Calculated properties

Within DFT-r2SCAN, Y<sub>3</sub>Sb<sub>2</sub>Te in P-3m1, No. 164 is found to have a ρ<sub>calc</sub> of 5.93 g/cm3, a signed distance to the hull of all other phases (positive above) of 8 meV atom⁻¹, a cohesive energy (E<sub>coh</sub>) of 4.77 eV per atom and an electronic density of states at the Fermi level N(E<sub>F</sub>) of 0.29 per eV per atom.